compound & space group & system & theory & remark & result & lab value \\
\hline
W2C & P-31m & Cd substituting for W, 1 in 18 & r²SCAN & - & a 5.239 Å; length of lattice vector c 4.787 Å; average of the 3 shortest interatomic distances from the doping site 2.303 Å; relative variation of the volume per atom 1.411 % & - \\
Hf₂RhAu₃ & P4mm, #99 & - & v2-sregTM & - & near-Fermi-level density of states (DOS, window half-width ≈ 0.4 eV) 0.452 states/eV per atom & - \\
(11-20) Al₂C surface & P-3m1, #164 & 6.2 Å thin film & r²SCAN & - & near-Fermi-level density of states (DOS, window half-width ≈ 0.2 eV) 0.185 states/eV per atom & - \\
delafossite AgAlO2 & R-3m & Co substituting for Al, 1 in 16 & HSE06 & - & a 2.886 Å; length of lattice vector c 18.33 Å; average of the 6 shortest interatomic distances from the doping site 1.923 Å; relative variation of the volume per atom -0.113 % & - \\
ordered GaAs₀.₃₇₅Sb₀.₆₂₅ & Amm2, #38 & V_{Ga}× (site 2 of 6), 32-atom cell, μi = μi(pure element) & LDA & doubtful: it includes the strain energy of another functional's geometry & ΔEf 2.53 eV & - \\
(100) TiMo₈ surface & C2/m, #12 & 6.0 Å thin film & LDA & - & calculated band gap Eg 0.00 eV & - \\
RhPdGa & I4mm & - & PET-OMAD-S (machine-learned potential) & - & formation energy per atom -0.47 eV per atom & - \\
Mg2CdS2Se & Cmc21 & - & HISS & - & calculated direct gap Eg,dir 3.866 eV & - \\
(10-10) PdSn surface & P6₃/mmc, #194 & 7.1 Å thin film & optB88-vdW & doubtful: it includes the strain energy of another functional's geometry & specific surface energy 0.99 J/m^2 & - \\
CuInS2 & Pna21 & (010) surface, 3.9 Å film & LDA & - & conduction band minimum below the vacuum level 3.96 eV & CuInS2 (chalcopyrite, I-42d): electron affinity = 4.04 eV \\
RhCo2Ni & I4/mmm & (100) surface, 7.1 Å film & r²SCAN & - & specific surface energy 2.32 J/m^2 & - \\
Mg₂CdHgSe₄ & I-4, #82 & - & PET-OMAD-S (machine-learned potential) & - & bulk modulus 48 GPa & - \\
BaVAsO₆ & P312, #149 & Vac_{O}×, 27-atom cell, μi = μi(pure element) & HSE06 & doubtful: it includes the strain energy of another functional's geometry & ΔEf 0.92 eV & - \\
Ba₂Pd₄SbBi₃ & C222, #21 & Ge_{Bi} (4-fold site), 1 out of 9 & r²SCAN & - & substitution energy E_sub -0.08 eV & - \\
ordered ZnSe₀.₇₅Te₀.₂₅ & I-42m, #121 & - & PBEsol+D3(BJ)+U & - & conduction-band effective mass 0.11 m₀ & - \\
V2AlC MAX phase & P63/mmc & - & GGA-PBEsol & - & near-Fermi-level density of states (DOS, window half-width ≈ 0.4 eV) 0.539 states/eV per atom & - \\
(10-11) IrCo surface & R-3m, #166 & 9.1 Å thin film & HSE12 & - & calculated band gap Eg 0.00 eV & - \\
ordered ReS₀.₅Te₁.₅ & P-1, #2 & - & r²SCAN+D3(BJ)-ATM & - & conduction-band effective mass 1.02 m₀ & - \\
Ba4Sr4Ca5 & I4/m & (101) surface, 16.5 Å film & GGA-PBEsol & - & WF 2.58 eV & - \\
NaMg₂AlS₄ & I-42m, #121 & - & HSE06 & - & a 5.963 Å; length of lattice vector c 10.24 Å; mass density 2.069 g/cm³; mean nearest-neighbor separation 2.365 Å; closest atom–atom distance 2.254 Å & - \\
magnesium aluminate spinel & Fd-3m, #227 & Mo_{Al}, 1 out of 16 & DD-RSH-CAM & doubtful: differences from other cells or methods may come from unequal k-meshes, smearings or other settings & largest local spin magnetic moment μ_spin 1.996 Bohr magnetons & - \\
Sc₂CuGa₂ & C2/m, #12 & - & GGA-PBEsol & - & ΘD (elastic) 395.2 K & - \\
Cu₃Sn & P6₃/mmc, #194 & Ta_{Sn}, 1 out of 6 & LDA & - & near-Fermi-level density of states (DOS, window half-width ≈ 0.4 eV) 0.323 states/eV per atom & - \\
MoCu₃Se₄ & P-43m, #215 & - & vdW-DF-cx & - & near-Fermi-level density of states (DOS, window half-width ≈ 0.4 eV) 0.744 states/eV per atom & - \\